Computed values

an O vacancy with added 2 H near the interface of amorphous SiO2 on amorphous InGaZnO4 (model 2), 1.3 Å into the amorphous InGaZnO4 from interface 2 by r²SCAN (remark: one site in one model; a lower structure may be missing; not checked against measurements) -> binding energy of 2 H relative to free atoms (positive = bound), in charge state +2 before and after 5.75 eV, energy released on binding 2 free H atoms, for EF = E_CBM of amorphous InGaZnO4 5.75 eV